Simulation summary

Q: What does r²SCAN0 give for chalcopyrite-type BeP2Si?
A: The volume is 16 Å³ per atom.

Q: What does HSE give for the Cl4Cs2O2Os (1 0 0) surface in I4/mmm, No. 139 (7.2 Å film)?
A: The CBM depth below vacuum is 3.5 eV.

Q: What does HSE12 give for Ag5Au4In in C2/m, No. 12 (remark: doubtful)?
A: The electronic DOS in a window of about ±0.2 eV centered on the Fermi energy is 0.197 states/eV per atom.

Q: What does HSE give for In2SbTi5 in I4/mmm, No. 139?
A: The electronic DOS in a window of about ±0.4 eV centered on the Fermi energy is 0.572 states/eV per atom.

Q: What does r²SCAN+D3(BJ) give for O3RuTi in P2_1/m, No. 11?
A: The theoretical largest energy gap near the Fermi level is 0.858 eV and the theoretical E_LUMO − E_HOMO is 0.858 eV.

Task: estimate the GGA-PBEsol result for Sr2MnCu3As4 in P-4m2 (remark: not the ground state).
Answer: bulk modulus B_0 77 GPa

Task: estimate the r²SCAN result for the (110) surface of Cr3CAs in Cmcm (8.4 Å film) (remark: not the ground state; doubtful).
Answer: magnetic moment 1.0 μB per atom

Q: What does r²SCAN give for neutral interstitial Ca in Ca3Mg4 in P6_3/m, No. 176 (28-atom cell)?
A: The max. displacement of host atoms is 3.425 Å.

Q: What does HISS give for a neutral Al monovacancy in AlCNNb in P3m1, No. 156 (36-atom cell)?
A: The electronic DOS in a window of about ±0.4 eV centered on the Fermi energy is 0.200 states/eV per atom.

Task: estimate the r²SCAN+D3(BJ) result for a sheet of ZrSnS2Se2 in C2/m (2 layers).
Answer: energy of cleavage 0.3 J/m2

Task: estimate the vdW-DF-C09 result for V substituting for Si in ZrNi2Si2 in I4/mmm (1 in 10) (remark: doubtful: it includes the strain energy of another functional's geometry).
Answer: substitution energy 2.8 eV

Q: What does DFT-LDA give for CuGa4AlO8 in F-43m?
A: The electronic DOS in a window of about ±0.4 eV centered on the Fermi energy is 0.480 states/eV per atom.

Task: estimate the vdW-DF2 result for Ca substituting for Mg in MgWRh6 in P4/mmm (1 in 4).
Answer: electronic DOS in a window of about ±0.4 eV centered on the Fermi energy 0.853 states/eV per atom

Q: What does r²SCAN+D3(BJ)-ATM give for Cd-site Sr in CdIn2O4 (cadmium indate) in I4_1/amd, No. 141 (1 in 4)?
A: The theoretical largest energy gap near the Fermi level is 1.741 eV and the theoretical E_LUMO − E_HOMO is 1.741 eV.

Q: What does DFT-LDA give for As substituting for Bi in Y4Sb3Bi in Pm-3m (1 in 4) (remark: doubtful: it includes the strain energy of another functional's geometry)?
A: The substitution energy is -1.1 eV.

Q: What does HSE give for a neutral O interstitial in V4PdS8 in I-4m2 (26-atom cell, from the pure elements) (remark: doubtful: it includes the strain energy of another functional's geometry)?
A: The E_form is -5.0 eV.

Q: What does HSE give for the AsB3NP (0 1 0) surface in Cm, No. 8 (7.4 Å film)?
A: The theoretical direct gap E_g,dir is 2.021 eV.

Task: estimate the GGA-PBEsol result for Y substituting for U (18-fold site) in UCo4B in P6/mmm (1 in 6) (remark: doubtful).
Answer: a 4.807 Å, cell length c 6.847 Å, average distance from the dopant site to its 18 nearest neighbors 2.821 Å and volumetric strain based on volume per atom 0.265 %

Task: estimate the HSE result for AsK4Li2Sb in Amm2, No. 38.
Answer: theoretical bandgap energy 1.3 eV

Task: estimate the GGA-PBEsol result for the Hg2ORb4 (0 1 0) surface in C2/m, No. 12 (10.7 Å film).
Answer: electronic DOS in a window of about ±0.2 eV centered on the Fermi energy 0.520 states/eV per atom

Task: estimate the BEEF-vdW result for Sb-site Sn in FrNa2S4Sb in I-42m, No. 121 (1 in 4).
Answer: net spin magnetic moment per cell 0.999 μB and maximum local spin moment 0.136 μB

Task: estimate the r²SCAN result for the CoNiPt4 (1 1 0) surface in P4/mmm, No. 123 (7.7 Å film).
Answer: specific surface energy 2.2 J/m2

Task: estimate the optPBE-vdW result for the IrO4Ru (1 1 0) surface in I4_1md, No. 109 (6.7 Å film).
Answer: theoretical bandgap energy 0.0 eV

Q: What does GGA-PBEsol give for Cl6Cs2KMo in Fm-3m, No. 225?
A: The average electron effective mass is 1.77 m_0.